An O atom (bonded to H and O; accepting an H bond from O, donating an H bond to O) of intact adsorbed H2O2 on amorphous HfO2 with a surface OH density of 6.7 nm⁻² (adsorbate coverage of 0.84 per nm²) was studied in PBEsol ΔSCF on r²SCAN+rVV10 geometries (remark: its lab check passed, but had no case like this; one small patch, and a learned potential made the glass; less sure, as electrons probably drifted into a level that the hole pulls down), where its O 1s binding energy (referenced to the vacuum level of the adsorbate-free surface, calibrated to one measured line) equals 537.86 eV and its O 1s BE shift from the substrate signal equals 3.35 eV. Within r²SCAN ΔSCF on r²SCAN+rVV10 geometries, an O atom (in C10H14IrO4; bonded to C and Ir; O-C 1.29 Å, O-Ir 2.05 Å) of the adsorbed product of the step O-H* + Ir(acac)3 → O-Ir(acac)2* + Hacac on hydroxylated α-Al2O3 (0001) facet with bridge-bonded OH at a surface concentration of 15.3/nm² (adsorbate coverage of 0.73 per nm²) (remark: its lab check passed, but had no case like this; the product may have lower forms) is found to have an O 1s binding energy (referenced to the vacuum level of the adsorbate-free surface, calibrated to one measured line) of 535.82 eV, an O 1s BE shift from the substrate signal of 1.58 eV, an initial-state O 1s chemical shift referenced to the substrate signal of 1.93 eV and a relaxation contribution to the O 1s chemical shift with respect to the substrate peak of -0.35 eV. Within PBEsol ΔSCF on r²SCAN+rVV10 geometries, a surface O atom (bonded to Si, and to Hf of the adsorbate; 0.3 Å below the adsorbate-free surface's top heavy atom) beside the adsorbed product of the step Hf-O-H* + LaCp3 → Hf-O-La(C5H5)2* + CpH (earlier: HfCl4 binds at O-H and loses Cl as HCl, then H2O replaces the grafted group's Cl with OH, releasing HCl (three times)) on α-cristobalite SiO2(101) with 4.9 single silanols per nm² (coverage 0.61 per nm²) (remark: its lab check passed, but had no case like this; the product may have lower forms) is found to have an O 1s binding energy (referenced to the vacuum level of the adsorbate-free surface, calibrated to one measured line) of 537.17 eV and an O 1s BE shift from the substrate signal of -0.77 eV.